Calculated properties

When Mn2CoGa (space group Imm2, no. 44) is calculated with r²SCAN, the mean atomic volume is 13.1 A^3/atom. We ran r2SCAN+rVV10 on Ca3PdPt8 (space group R3m, no. 160) and found that its calculated band gap is 0.00 eV. When Y31NbAg32 (space group Im-3m) (no spin) is calculated with r²SCAN, the formation enthalpy is -0.28 eV/atom. We ran r2SCAN+rVV10 on Co2(HPO2S)(HPO3)·2H2O (space group Pca21, no. 29) and found that its shear modulus G is 17 GPa and its Young's modulus of elasticity is 46 GPa.